1. Ta14NbMo (Cmmm): DFT-r2SCAN heat of formation -0.02 eV atom⁻¹
2. CsTa4S8 (R-3m): r2SCAN+rVV10 ⟨q_Bader⟩(Cs) 0.88 e, ⟨q_Bader⟩(Ta) 1.92 e, ⟨q_Bader⟩(S) -1.07 e
3. Y2Ni2IBr (P3m1): r2SCAN+rVV10 heat of formation -1.08 eV atom⁻¹
4. YGaTe3 (Ama2): r2SCAN+rVV10 E_hull 55 meV/atom, crystal binding energy relative to isolated atoms 3.96 eV atom⁻¹, theoretical density 5.04 g/cm^3, formation energy E_f calculated with spin–orbit coupling (SOC) -0.971 eV atom⁻¹